First-principles data

One Kr atom in a-HfAl2O5 (static geometry at the minimum-energy site of one simulation cell, centre 0.64 Å from the closest atom of the guest-free glass, closest contact Kr···Al = 2.62 Å) was studied in r2SCAN+rVV10 (remark: a learned potential made the glass; bonds of the glass change), where its Bader atomic charge Q(Kr) equals 0.00 e, its largest shift in position of a host atom equals 2.81 Å, its energy cost of deforming the glass equals 0.67 eV and its residual deformation energy of the host after guest removal equals 0.14 eV.